Ag3Sn (Pmmn) (on the lattice of Cu3Sn) was studied in PBE, where its nearest-neighbor distance averaged over all atoms equals 2.695 Å and its mean distance between the silver site and the 12 closest atoms equals 2.747 Å.
Within PET-OMat-S (machine-learned potential), Li2CoRhO4 (C2/m) (remark: without LO-TO splitting) is found to have a top zone-centre optical mode of 547 cm-1.